DFT results

hcp Ru (P63/mmc), -1.2% biaxial strain in the (11-20) plane by r²SCAN (remark: without LO-TO splitting) → highest zone-center phonon frequency 284 cm⁻¹